{"formula": "CuNi8", "sg": "I4/mmm, No. 139", "case": "neutral Cu on the Ni site (next to 2 Cu and 10 Ni), Ni-rich limit, 27-atom supercell", "xc": "SevenNet-0 (machine-learned potential)", "E_f [eV]": -0.1}
{"formula": "BaFeS2O8", "sg": "P-3", "case": "neutral O vacancy (4-fold site), 36-atom cell, from the pure elements", "xc": "PBEsol", "remark": "doubtful: the cell isn't fully relaxed", "E_f [eV]": 2.9}
{"formula": "Hf3GaC", "sg": "Cmcm", "case": "neutral Hf interstitial, 30-atom cell, from the pure elements", "xc": "r2SCAN+D3(BJ)-ATM", "E_f [eV]": 5.8}
{"formula": "InGa5As3Sb3", "sg": "Pmm2", "case": "neutral Sb vacancy (site 3 of 3), 24-atom cell, from the pure elements", "xc": "HSE06", "remark": "doubtful: it includes the strain energy of another functional's geometry", "E_f [eV]": 3.0}
{"formula": "Ba3O9PbSn2", "sg": "P-3m1, No. 164", "case": "neutral vacancy on the Sn sublattice, 30-site supercell, all Δμ = 0 relative to the elemental phases", "xc": "vdW-DF-cx", "remark": "doubtful: it includes the strain energy of another functional's geometry", "E_f [eV]": 10.6}
{"formula": "BiGeNaTe3", "sg": "P3m1, No. 156", "case": "neutral vacancy on the Bi sublattice, 24-site supercell, all Δμ = 0 relative to the elemental phases", "xc": "PBEsol", "E_f [eV]": 2.4}
{"formula": "Al9BaFe2", "sg": "P6/mmm, No. 191", "case": "neutral vacancy on the Al sublattice (2-fold site), 24-site supercell, all Δμ = 0 relative to the elemental phases", "xc": "PET-OMat-S (machine-learned potential)", "E_f [eV]": 2.5}
{"formula": "ordered SnS1.5Te0.5", "case": "neutral vacancy on the Te sublattice in a sheet, 36-site supercell, all Δμ = 0 relative to the elemental phases", "xc": "LDA", "remark": "doubtful: it includes the strain energy of another functional's geometry", "E_f [eV]": 1.1}
{"formula": "PtAuAl4", "sg": "P4/mmm", "case": "neutral Al vacancy, 24-atom cell, from the pure elements", "xc": "PET-OMat-S (machine-learned potential)", "E_f [eV]": 1.9}
{"formula": "KYIn2Cl6", "sg": "R3", "case": "neutral Cl vacancy (site 1 of 2), 30-atom cell, from the pure elements", "xc": "HSE06", "remark": "doubtful: it includes the strain energy of another functional's geometry", "E_f [eV]": 4.0}
{"formula": "Al2In5N2P5", "sg": "Imm2, No. 44", "case": "neutral vacancy on the Al sublattice (next to 4 P), 28-site supercell, all Δμ = 0 relative to the elemental phases", "xc": "PBEsol", "E_f [eV]": 4.1}
{"formula": "SnTe2", "sg": "P-3m1, No. 164", "case": "neutral Te on the Sn site, Te-rich limit, 27-atom supercell", "xc": "r2SCAN+D3(BJ)", "remark": "doubtful: the cell, or its vacuum, may be too small for this result", "E_f [eV]": 0.1}
{"formula": "CaP2Pt7Sb2", "sg": "I4/mmm, No. 139", "case": "neutral Sb on the Pt site (6-fold site), 24-site supercell, all Δμ = 0 relative to the elemental phases", "xc": "BLYP", "remark": "doubtful: it includes the strain energy of another functional's geometry", "E_f [eV]": 3.1}
{"formula": "ordered TaW0.75Mo0.25", "sg": "Pmmm, No. 47", "case": "neutral vacancy on the W sublattice (site 2 of 2), 32-site supercell, all Δμ = 0 relative to the elemental phases", "xc": "HSE06", "remark": "doubtful: it includes the strain energy of another functional's geometry", "E_f [eV]": 3.6}
{"formula": "ZrIrCuAl", "sg": "F-43m", "case": "neutral Al-on-Zr antisite, 32-atom cell, from the pure elements", "xc": "BEEF-vdW", "remark": "doubtful: it includes the strain energy of another functional's geometry", "E_f [eV]": 0.2}
{"formula": "CCo2NiSc", "sg": "P4/mmm, No. 123", "case": "neutral vacancy on the Ni sublattice, 30-site supercell, all Δμ = 0 relative to the elemental phases", "xc": "PBEsol", "E_f [eV]": 0.3}